DFT results

Task: estimate the r2SCAN result for Np2ONS (space group P3m1).
Answer: effective mass of electrons 12.00 m_e

Q: What does r2SCAN give for SrMgPt (space group P-62m)?
A: The elastic tensor component C11 is 81.6 GPa, the elastic tensor component C12 is 37.6 GPa, the elastic tensor component C13 is 48.7 GPa, the elastic tensor component C33 is 91.8 GPa and the elastic tensor component C44 is 39.7 GPa.